DFT results

MACE-MPA-0 (machine-learned potential) gives Mg6S4SeTe (space group R3) a shear modulus (Hill average) of 14.78 GPa, a Young's modulus (Hill average) of 40.06 GPa, an elastic constant C11 of 69.78 GPa, an elastic constant C12 of 43.28 GPa, an elastic constant C13 of 30.73 GPa and an elastic constant C33 of 67.32 GPa.
MACE-MPA-0 (machine-learned potential) predicts that PbSe2Sr (space group R-3m) (in the CaPbSe2 lattice) has a shear modulus (Hill average) of 27.55 GPa, a Young's modulus (Hill average) of 71.83 GPa, an elastic constant C11 of 96.76 GPa, an elastic constant C12 of 34.19 GPa, an elastic constant C13 of 51.20 GPa and an elastic constant C33 of 82.42 GPa.